Calculated properties

We ran DFT (LDA) on PbGeSn2S2Se2 (space group P4/mmm, tetragonal) (2:2 superlattice) and found that its ΔEf is -0.41 eV atom⁻¹.
We ran DFT-PBEsol on Cu4O2SeS (space group P21, monoclinic) (2:2 superlattice) and found that its ΔEf is -0.33 eV atom⁻¹.
We ran DFT-PBEsol on CoNiGeSi (space group Pmn21, orthorhombic) (2:2 superlattice) (remark: doubtful: it includes the strain energy of another functional's geometry) and found that its ΔEf is -0.46 eV atom⁻¹.
When Sb3AlAs4 (space group Pmm2, orthorhombic) is calculated with MACE-MPA-0 (machine-learned potential), the ΔEf is -0.03 eV atom⁻¹.
When TiReS2Te2 (space group P3m1) is calculated with r2SCAN+rVV10 (remark: doubtful: it includes the strain energy of another functional's geometry), the ΔEf is -0.58 eV atom⁻¹.
We ran DFT-PBEsol on NaAgO (space group Pmmm, orthorhombic) (1:1 superlattice) and found that its ΔEf is -0.73 eV atom⁻¹.
We ran PET-OMAD-S+D3(BJ) (machine-learned potential) on MoSSe (space group P-6m2, hexagonal) and found that its ΔEf is -0.89 eV atom⁻¹.
When a two-dimensional structure of MoSTe is calculated with DFT-r2SCAN (remark: doubtful: it includes the strain energy of another functional's geometry), the ΔEf is -0.57 eV atom⁻¹.
We ran DFT-r2SCAN on CsAuTe (space group Pmma) (remark: doubtful: it includes the strain energy of another functional's geometry) and found that its ΔEf is -0.83 eV atom⁻¹.
We ran DFT-PBEsol on CrFe (space group P4/nmm, tetragonal) (2:2 superlattice) (remark: not the ground state) and found that its ΔEf is 0.08 eV atom⁻¹.
When Cu4CoNiSn2 (space group C2/m, monoclinic) (2:2 superlattice) is calculated with DFT (LDA), the ΔEf is 0.04 eV atom⁻¹.
We ran DFT-PBE on PdPtCd4Zn2 (space group Pmm2, orthorhombic) (2:2 superlattice) and found that its ΔEf is -0.20 eV atom⁻¹.
Experimentally, GeSe2 (phase not stated) has a formation enthalpy of -93.2 kJ/mol (298.15 K). We ran revPBE on cristobalite-like GeSe2 (space group I-42d, tetragonal) (remark: doubtful: it includes the strain energy of another functional's geometry) and found that its ΔEf is -0.20 eV atom⁻¹.
When Co2Ni2SiGe3 (space group P1, triclinic) (2:2 superlattice) is calculated with DFT-PBEsol, the ΔEf is -0.41 eV atom⁻¹.
When Al2LaSbO6 (space group P4/mmm) (2 + 2 superlattice) is calculated with DFT-r2SCAN, the ΔEf is -2.80 eV atom⁻¹.
We ran MACE-MPA-0 (machine-learned potential) on EuCd2SbAs (space group P3m1, trigonal) (1:1 superlattice) and found that its ΔEf is -0.56 eV atom⁻¹.
We ran DFT-r2SCAN on Co2Ni2Si3Ge (space group Pm) (remark: doubtful: it includes the strain energy of another functional's geometry) and found that its ΔEf is -0.38 eV atom⁻¹.
We ran DFT-PBE on FeMoCo3Pt3 (space group P-4m2, tetragonal) (1:1 superlattice) and found that its ΔEf is -0.12 eV atom⁻¹.
We ran DFT-r2SCAN on SrPtAl (space group P-6m2) (remark: doubtful: it includes the strain energy of another functional's geometry) and found that its ΔEf is -0.88 eV atom⁻¹.
When Cu6PdRhN2 (space group P4/mmm, tetragonal) (1:1 superlattice) is calculated with BLYP, the ΔEf is 0.15 eV atom⁻¹.
We ran DFT-PBEsol on CdHgZn2Te4 (space group P3m1) (1 + 1 superlattice) and found that its ΔEf is -0.29 eV atom⁻¹.
When LaScTaNbO8 (space group Cm, monoclinic) (1:1 superlattice) is calculated with r2SCAN+D3(BJ)-ATM (remark: doubtful: it includes the strain energy of another functional's geometry), the ΔEf is -3.37 eV atom⁻¹.
We ran DFT-PBEsol on Fe4MnPtPd2 (space group Pmmm, orthorhombic) (1:1 superlattice) and found that its ΔEf is 0.04 eV atom⁻¹.
We ran r2SCAN+D3(BJ) on a two-dimensional structure of Bi2S3 (remark: doubtful: it includes the strain energy of another functional's geometry) and found that its ΔEf is -0.43 eV atom⁻¹.
We ran DFT-PBE on NiPd (space group P4/nmm) (2 + 2 superlattice) and found that its ΔEf is 0.01 eV atom⁻¹.
We ran SevenNet-0 (machine-learned potential) on CoCuIn (space group P3m1, trigonal) and found that its ΔEf is 0.31 eV atom⁻¹.
When Rb2SnCdI6 (space group P4/m, tetragonal) is calculated with PET-OMat-S (machine-learned potential), the ΔEf is -1.04 eV atom⁻¹.
In experiments on Ag2O (Pn-3m), the formation enthalpy is -30.6 kJ/mol (298 K). We ran MACE-MPA-0 (machine-learned potential) on Ag2O (space group Fm-3m, cubic) and found that its ΔEf is 0.03 eV atom⁻¹.
When PdCoSi2 (space group Pmmn, orthorhombic) is calculated with SevenNet-l3i5 (machine-learned potential), the ΔEf is -0.34 eV atom⁻¹.
When In2GaAlSb2As2 (space group Pmm2, orthorhombic) (2:2 superlattice) is calculated with PET-MAD-S 1.6 (machine-learned potential), the ΔEf is -0.31 eV atom⁻¹.
When a sheet of GaSe is calculated with DFT (LDA), the ΔEf is -0.52 eV atom⁻¹.
We ran DFT-PBE on Pb4C2SnGe (space group P3m1, trigonal) (2:2 superlattice) and found that its ΔEf is 0.90 eV atom⁻¹.